| compound | symmetry | system | method | remark | result |
|---|---|---|---|---|---|
| alpha-GeTe | R3m | As on Te's site | HSE06 | - | acceptor ionization energy (-1/0) 0.00 eV; (-1/0) level's depth below the conduction band minimum 0.73 eV |
| monoclinic ZrO2 | P21/c | Ti on Zr's site next to Y on Zr's site | PBE0 | - | acceptor ionization energy (-1/0) 1.09 eV; (-2/-1) level relative to the valence band maximum 4.39 eV |
| BaCuSF | P4/nmm | Cu monovacancy (V_Cu) | r2SCAN with HSE06 band edges | - | acceptor ionization energy (-1/0) 0.12 eV; (-1/0) level's depth below the conduction band minimum 2.64 eV |
| ordered ZnSe₀.₅S₀.₅ | R3m | Li replacing Zn (Li_Zn), position 3a, x/a = 0, y/b = 0, z/c = 0.49 | r2SCAN with HSE06 band edges | - | acceptor ionization energy (-1/0) 0.10 eV; (-1/0) level's depth below the conduction band minimum 2.51 eV |
| Sr₆CaHf(BO₃)₆ | R3̄ | F replacing O (F_O), frac. coords [0.01, 0.26, 0.19], Wyckoff symbol 18f | DD-RSH-CAM | further charges may be stable | (-1/+1) level relative to the valence band maximum 6.57 eV; (-1/+1) level's depth below the conduction band minimum 2.00 eV |
| zircon ScVO₄ | - | Sc monovacancy (v_Sc) | r2SCAN with HSE06 band edges | - | (-1/+1) level relative to the valence band maximum 1.20 eV; (-1/+1) level's depth below the conduction band minimum 2.96 eV; (-3/-1) level relative to the valence band maximum 1.62 eV; (-3/-1) level's depth below the conduction band minimum 2.54 eV |
| Sc₂Se₂S | C2/m | H interstitial (Hᵢ) | r2SCAN with HSE06 band edges | - | (-1/+1) level relative to the valence band maximum 1.35 eV; (-1/+1) level's depth below the conduction band minimum 0.18 eV |
| baddeleyite-type HfO₂ | - | complex formed by In replacing Hf and Si replacing Hf (In_Hf–Si_Hf) | HSE06 | the host may rearrange around In_Hf–Si_Hf(+1) | (0/+1) level relative to the valence band maximum 0.43 eV; donor ionization energy (0/+1) 5.25 eV |
| zircon-type ScPO4 | I41/amd | C on O's site | r2SCAN with HSE06 band edges | further charges may be stable | acceptor ionization energy (-1/0) 3.66 eV; (-1/0) level's depth below the conduction band minimum 3.03 eV; (-2/-1) level relative to the valence band maximum 4.70 eV; (-2/-1) level's depth below the conduction band minimum 1.99 eV |
| Na₄GeO₄ | P1̄ | Ni replacing Ge (Ni_Ge) | HSE06 | - | (0/+1) level relative to the valence band maximum 0.61 eV; donor ionization energy (0/+1) 4.04 eV; acceptor ionization energy (-1/0) 2.19 eV; (-1/0) level's depth below the conduction band minimum 2.47 eV |
| Ba₂AgSi₃ | Fddd | Si monovacancy (V_Si), Wyckoff position 32h (0.11, 0.3, 0.88) | r2SCAN with HSE06 band edges | further charges may be stable | (0/+1) level relative to the valence band maximum 0.13 eV; donor ionization energy (0/+1) 0.04 eV |
| 3R β-CuSCN | R3m | F on S's site | HSE06 | further charges may be stable | acceptor ionization energy (-1/0) 0.77 eV; (-1/0) level's depth below the conduction band minimum 2.65 eV |
| CaB₂C₂ | I4/mcm | Si replacing B (Si_B) | HSE06 | - | (0/+1) level relative to the valence band maximum 0.97 eV; donor ionization energy (0/+1) 0.03 eV |
| LiAsF₆ | R3̄ | Li monovacancy (V_Li) | r2SCAN with HSE06 band edges | further charges may be stable | acceptor ionization energy (-1/0) 2.93 eV; (-1/0) level's depth below the conduction band minimum 5.44 eV |
| Bi₂Si₂O₇ | C2/m | H interstitial (Hᵢ) | DD-RSH-CAM | - | (-1/+1) level relative to the valence band maximum 3.48 eV; (-1/+1) level's depth below the conduction band minimum 1.04 eV |
| 4H-SiC | - | complex formed by a Si monovacancy and a H interstitial (V_Si–Hᵢ) | HSE06 | v_Si–H_i can rearrange into a lower defect | acceptor ionization energy (-1/0) 1.44 eV; (-1/0) level's depth below the conduction band minimum 1.70 eV; (-2/-1) level relative to the valence band maximum 2.24 eV; (-2/-1) level's depth below the conduction band minimum 0.90 eV; (-3/-2) level relative to the valence band maximum 2.61 eV; (-3/-2) level's depth below the conduction band minimum 0.53 eV |